Computed values

* α-magnesium chloride, two-dimensional crystal, 1L: rSCAN (remark: doubtful: it includes the strain energy of another functional's geometry) E_form -2.16 eV atom⁻¹
* VCo3Ni3 in P63/m: PBEsol E_form -0.11 eV atom⁻¹